First-principles data

According to PBEsol, cubic Mn4Rh3AuSb4 (P-43m, No. 215) has a crystal density of 8.966 g/cm³, a mean NN distance of 2.614 Å, a cell parameter a of 6.078 Å, a mean interatomic distance between rhodium and its 8 nearest neighbouring atoms of 2.612 Å and a mean interatomic distance between gold and its 8 nearest neighbouring atoms of 2.694 Å.
According to r2SCAN+D3(BJ), the neutral Vac_C defect in trigonal V2CS2 (P-3m1, No. 164) (35-site supercell) has a mean radial shift ⟨Δr⟩ of the defect's first neighbours (negative if inward) of 0.115 Å and a largest displacement magnitude among host-lattice atoms of 0.118 Å.